When the (001) facet of chromium niobate in #12 (2 O termination above Cr) is calculated with r²SCAN+U, the moment within spheres of topmost atoms (Cr) is 2.35 μB.
We ran r2SCAN on the (112̄) facet of Co₃Ni₇ in #12 (Co₃Ni₇ termination above Co₃Ni₇) and found that its moment within spheres of topmost atoms (Co) is 2.05 μB and its moment within spheres of topmost atoms (Ni) is 0.83 μB.
We ran r2SCAN on the (111) surface of C15 LaRu2 in Fd-3m (ending in half a plane of Ru over La) and found that its moment within spheres of topmost atoms (Ru) is 0.37 μB.
When the (100) facet of CrNb₂Se₄ in #12 (a half layer of Cr termination above Se) is calculated with r2SCAN, the moment within spheres of topmost atoms (Cr) is 3.59 μB.